Compound & Space group & Case & Theory & Remark & Result \\
\hline
Te$_2$SeO$_7$ & - & vanadium substituting for tellurium in a sheet, substituted fraction x = 1/8 & DFT-HSE06 & - & substitution energy -4.32 eV \\
MgInAl(100) & No. 129 & 10.8 Å slab & DFT-HSE06 & - & WF 3.90 eV \\
La$_4$Ga$_2$Al & No. 166 & - & DFT-r2SCAN & - & volume per atom 29.6 Å3/atom \\
ScPd$_4$As$_2$(001) & No. 136 & 4.0 Å slab & DFT-r2SCAN & - & WF 4.78 eV \\
ordered Sn$_{0.5}$Ge$_{0.1875}$Si$_{0.3125}$ & No. 6 & lead substituting for tin (site 7 of 8), substituted fraction x = 1/16 & PET-MAD-S 1.6 (machine-learned potential) & - & substitution energy 0.44 eV \\
Ni$_2$SiO$_4$ spinel & - & scandium substituting for nickel, substituted fraction x = 1/16 & DFT-PBEsol & - & net spin magnetic moment per cell 29 Bohr magnetons; largest atomic spin magnetic moment 1.567 Bohr magnetons \\
Sc3Au2Al3Zn & Cm & - & HISS+SOC & - & DOS within ~0.4 eV of E$_F$ 0.357 states/eV per atom \\
PtNi2Si3 & R3m & (11-20) surface, 3.7 Å film & DFT-PBEsol & doubtful: the cells may differ in a second way, such as a distortion that only some of them made, so their differences needn't come from the stated change & E$_{surf}$ 1.56 J/m² \\
Cd$_3$S$_2$Te & No. 44 & - & DFT-PBEsol & - & volume per atom 27.5 Å3/atom \\
(100)-oriented S1 Se1 Te1 Zn3 surface & Imm2 & t$_{film}$ = 4.0 Å & r²SCAN+D3(BJ) & - & CBM depth below vacuum 3.07 eV \\
Y$_4$Ag$_3$Zn & No. 123 & tin substituting for zinc, substituted fraction x = 1/4 & SevenNet-l3i5 (machine-learned potential) & - & substitution energy -0.79 eV \\
MgCd$_2$Cl$_6$ & No. 12 & freestanding sheet, layer count 3 & r²SCAN+D3(BJ) & - & cleavage energy E$_{cl}$ 0.21 J/m² \\
Ca$_2$PdAu & No. 123 & sodium substituting for calcium, substituted fraction x = 1/16 & optB88-vdW & - & DOS within ~0.4 eV of E$_F$ 0.416 states/eV per atom \\
SrPd$_2$Ge$_2$ & No. 139 & - & optB88-vdW & doubtful: it includes the strain energy of another functional's geometry & formation energy -0.68 eV atom⁻¹ \\
LaLuRh5B4 & Fmm2 & - & MS-PBEl & doubtful: it includes the strain energy of another functional's geometry & formation energy -0.70 eV atom⁻¹ \\
FeGeO$_3$ clinopyroxene(001) & - & 10.0 Å slab & r²SCAN+rVV10 & - & net spin moment 0.80 μB/atom \\